Simulation summary

Calculations on Al2AgTi in I-4m2 with r2SCAN+SOC yield a heat of formation of -0.2 eV/atom.
With r2SCAN+SOC, we obtain for a vanadium-on-Ir substitution (site 2 of 2) in IrTa in Pmma (8.33% V) a density of states N(E) averaged over approximately E_F ± 0.4 eV of 0.718 states/eV per atom.
With v2-sregTM, we obtain for Si_Al (site 3 of 4) in Al2Cu3Ni in P3m1 (25% Si) (remark: doubtful: the cells may be in different spin or electronic states, so their differences needn't come from the stated change) a density of states N(E) averaged over approximately E_F ± 0.4 eV of 0.509 states/eV per atom and a net spin magnetisation per cell of 0.411 Bohr magnetons.
Calculations on YZrP2 in R-3m with hybrid DFT (HSE06) yield a density of states N(E) averaged over approximately E_F ± 0.2 eV of 0.327 states/eV per atom and an average electron speed at the Fermi level of 7.346 10⁵ m/s.
Calculations on a (101)-oriented slab of Al4PtGe (about 14 Å thick (on the ordered crystal's own axes), with In for the outermost Al) with hybrid DFT (HSE06) yield a density of states N(E) averaged over approximately E_F ± 0.2 eV of 0.285 states/eV per atom.
With MGGAC, we obtain for an atomically thin sheet of GaS2 in P-1 (1 layer) a CBM depth below vacuum of 3.5 eV.
With DFT (r2SCAN), we obtain for Zr substituting for Ti (site 1 of 2) in Ti4MoC5 in R-3m (8.33% Zr) a lattice constant a of 3.077 angstrom, a lattice parameter c of 37.90 angstrom, an average of the 6 shortest interatomic distances from the doping site of 2.247 angstrom and an atomic volume change ΔΩ/Ω_0 of 2.007 %.
Calculations on Ru4Sb3AsS4 in P1 with hybrid DFT (HSE06) yield a mean bond length at the Sb site for 4-fold coordination of 2.565 angstrom.
With DFT (PBEsol), we obtain for Sc3Ti3Zn7 in R3m a density of states N(E) averaged over approximately E_F ± 0.4 eV of 1.086 states/eV per atom, a spin polarization near E_F of 11.27 %, a maximum local spin moment of 1.209 Bohr magnetons and a mixing energy relative to Sc6Zn7 and Ti6Zn7 in the R-3m structure of 39.10 meV per atom.
Calculations on P_Te (3-fold site) in Sb4Te3 in R-3m (1 in 12) with BEEF-vdW yield a calculated energy gap between occupied and unoccupied states of 0.000 eV.
Calculations on V_Hf⁰ (8-fold site) in Ga3Hf5 in P6_3/mcm (32-atom cell, Ga-rich) with DFT (r2SCAN) yield a defect formation energy of 1.9 eV.
Calculations on V_Nb⁰ (site 2 of 2) in ordered Ta0.2Nb0.8C in R-3m (40-atom cell) with hybrid DFT (HSE06) yield a density of states N(E) averaged over approximately E_F ± 0.4 eV of 0.263 states/eV per atom.
With DFT (PBEsol), we obtain for a (001) film of CoNi2 (about 12 Å thick ({111} on the underlying cubic axes)) a density of states N(E) averaged over approximately E_F ± 0.2 eV of 1.197 states/eV per atom, a spin polarization near E_F of -72.00 % and a maximum local spin moment of 1.831 Bohr magnetons.
With PBEsol+DMFT, we obtain for MoW2Ta3 in P4/mmm a maximum long-time d-shell magnetic moment in the paramagnetic phase of 0.070 Bohr magnetons, a largest equal-time local magnetic moment of any d shell of 1.727 Bohr magnetons and a mass enhancement m*/m of 1.020.
Calculations on La_Sc in AlPd5Sc2 in Pbam (1 in 8) with DFT (PBEsol) yield a substitution energy E_sub of 1.2 eV.
Calculations on the (110) surface of Li2PtAl in F-43m (8.5 Å film) with DFT (r2SCAN) yield a calculated band gap E_g of 0.0 eV.
With DFT (r2SCAN), we obtain for the (110) surface plane of CdFrI3 in C2/m (17.4 Å film) an E_surf of 0.1 J/m^2.
Calculations on the (10-10) surface of PtCu4Ga in P-3m1 (10.8 Å film) with SG4 yield a density of states N(E) averaged over approximately E_F ± 0.2 eV of 0.356 states/eV per atom.
Calculations on GaAl2Sb3 in P2 with hybrid DFT (HSE06) yield a calculated largest gap near E_F of 1.278 eV and a calculated energy gap between occupied and unoccupied states of 1.278 eV.
Calculations on Cu2Ca6N4SO in I4/mmm with HISS (remark: doubtful: it includes the strain energy of another functional's geometry) yield a mixing energy relative to Ca3CuN2O and Ca3CuN2S in the P4/mmm structure of 49.10 meV per atom.
With DFT (r2SCAN), we obtain for Mg_Na (6-fold site) in W4LaNa5O16 in I4_1/a (1 in 10) a net spin magnetisation per cell of 1 Bohr magnetons.
With hybrid DFT (HSE06), we obtain for Au substituting for Pt in PtCu3 in Pm-3m (1 in 8) a density of states N(E) averaged over approximately E_F ± 0.4 eV of 0.226 states/eV per atom.
With DFT-LDA, we obtain for a sheet of Ge2SeTe in Pmc21 (1 layer) a calculated E_g (direct) of 0.904 eV.
With DFT (PBEsol), we obtain for Al2CoIr2VTi2 in P-4m2 a density of states N(E) averaged over approximately E_F ± 0.4 eV of 0.523 states/eV per atom, a spin polarization near E_F of -21.04 % and a maximum local spin moment of 1.845 Bohr magnetons.